First-principles data

boron nitride (space group F-43m), +3% biaxial strain in the (111) plane
functional: GW (G₀W₀@PBE)
theoretical bandgap energy: 5.87 eV
measured: unstrained BN (cubic, F-43m): band gap 6.0 eV

WHfCN (space group P4/mmm)
functional: revPBE
theoretical bandgap energy: 0.00 eV

HfVRe (space group Imma), +4.5% shear strain between [001] and [100]
functional: DFT-PBE
theoretical bandgap energy: 0.00 eV

CdPb2CuO4 (space group P4mm), at 1 GPa
functional: LAK
theoretical bandgap energy: 0.00 eV